Cu1 Ni2 Sn1 (#225) (+3% [110] uniaxial strain, lateral dimensions fixed) was studied in DFT-PBEsol, where its D(E) averaged from about 0.2 eV below to about 0.2 eV above E_F equals 0.562 states/eV per atom, its average band velocity magnitude at E_F equals 5.970 10⁵ m/s, its strain energy E_s equals 9.134 meV per atom and its stress along the uniaxial loading direction (positive for tension) equals 7.281 GPa.
As2 Mg1 Sn2 (#166) was studied in LDA (VWN), where its D(E) averaged from about 0.2 eV below to about 0.2 eV above E_F equals 0.266 states/eV per atom.
Within rVV10, Sn3 Te4 (#166) ((0001)-plane biaxial strain: +1.5%, cell clamped out of plane) is found to have a D(E) averaged from about 0.2 eV below to about 0.2 eV above E_F of 0.353 states/eV per atom, a strain energy E_s of 3.950 meV per atom and an average in-plane stress (tensile positive) of 1.177 GPa.
C40 VSi2 (P6222) (-2% uniaxial strain along [0001]) was studied in TPSS, where its D(E) averaged from about 0.2 eV below to about 0.2 eV above E_F equals 0.534 states/eV per atom.
Ga3 Nb4 (#191) (+1% [1-100] uniaxial strain, lateral dimensions fixed) was studied in SG4, where its D(E) averaged from about 0.2 eV below to about 0.2 eV above E_F equals 0.845 states/eV per atom, its strain energy E_s equals 1.038 meV per atom and its stress along the uniaxial loading direction (positive for tension) equals 2.654 GPa.
Within DFT (r2SCAN), Zr4C2TeSe (P-6m2) is found to have a D(E) averaged from about 0.2 eV below to about 0.2 eV above E_F of 0.211 states/eV per atom, an isotropic shear modulus μ (Hill approximation) of 103.7 GPa, a Young's modulus (Voigt–Reuss–Hill average) of 252.8 GPa, an elastic tensor component C11 of 270.5 GPa, an elastic tensor component C12 of 79.60 GPa and an elastic tensor component C13 of 90.58 GPa.
Within DFT-PBEsol, Al5 Ni2 Ta1 (#139) (P = 6 GPa) is found to have a D(E) averaged from about 0.2 eV below to about 0.2 eV above E_F of 0.284 states/eV per atom, an isotropic shear modulus μ (Hill approximation) of 101.4 GPa, a Young's modulus (Voigt–Reuss–Hill average) of 254.8 GPa, an elastic tensor component C11 of 302.4 GPa, an elastic tensor component C12 of 91.24 GPa and an elastic tensor component C13 of 129.4 GPa.
Within BLYP, Al2 Au5 Ca2 (#123) (-1% equibiaxial strain in (100)) (remark: doubtful) is found to have a D(E) averaged from about 0.2 eV below to about 0.2 eV above E_F of 0.463 states/eV per atom.